Within HSE06, Si replacing Ga near the interface of Si$_{3}$N$_{4}$ on the polar GaN surfaces (depth 3.3 Å in the GaN, Ga-polar (0001) face against Si$_{3}$N$_{4}$, interface 1) (remark: one site in one model; one charge is only metastable; this method missed its lab check) is found to have a Fermi level position above the GaN VBM where the stable charge state changes between +1 and 0 of 3.39 eV and a Fermi level position above the GaN VBM where the stable charge state changes between 0 and -1 of 3.49 eV. Within r2SCAN, an N vacancy with added 2 H near the interface of Al2SiO5 on GaN(0001) (1.5 Å into the GaN from interface 1, the Ga face, (0001), of GaN against Al2SiO5) (remark: one site in one model; a metastable level in HSE06; the passivant doesn't stay bonded at the defect; the defect moves or rebonds away from this site; includes a wider rearrangement of the stack; an unsure charge correction; the same calculation in HSE06 missed its lab check) is found to have a Fermi level position above the GaN VBM where the stable charge state changes between +5 and +4 of 1.39 eV. S on N's site with added H near the interface of Al2O3 on GaN(0001) (4.1 Å into the GaN from interface 1, the Ga face, (0001), of GaN against Al2O3) was studied in HSE06 (remark: one site in one model; one charge is only metastable; its depth differs with its charge; this method missed its lab check), where its Fermi level position above the GaN VBM where the stable charge state changes between +2 and +1 equals 4.06 eV. Within TASK, a near-interface Ga vacancy, SiO$_{2}$ on the polar faces of GaN (1.2 Å into the GaN from interface 2 (N-face (000$\bar{1}$) GaN against SiO$_{2}$), site bonded to 4 N) (remark: one site in one model; a metastable level in HSE06; the defect moves or rebonds away from this site; not converged with the cell's size; an unsure charge correction; the same calculation in HSE06 missed its lab check) is found to have a Fermi level position above the GaN VBM where the stable charge state changes between -2 and -3 of 1.55 eV. Within TASK, an N dangling bond (backed by three Ga) near the interface of HfO$_{2}$ on GaN(0001) (depth 1.3 Å in the GaN, N-polar (000$\bar{1}$) face against HfO$_{2}$, interface 2) (remark: one site in one model; the same calculation in HSE06 failed its lab check on Si and SiC) is found to have a Fermi level position above the GaN VBM where the stable charge state changes between 0 and -1 of 0.57 eV.